Simulation summary

r2SCAN ΔSCF on r2SCAN+rVV10 geometries gives a surface Ti atom (bonded to 5 N, and to Cl of the adsorbate; 0.1 Å below the adsorbate-free surface's top heavy atom; one of 3 alike) beside reacted SiCl4 (split into Cl3Si (on Ti) and Cl (on Ti)) on bare TiN(100) (coverage 0.86 per nm²) (remark: its lab check passed, but had no case like this; its calibration, in a metal, may not carry over; other products may be lower) a Ti 2p3/2 binding energy (referenced to the Fermi level, calibrated to one measured line) of 454.96 eV.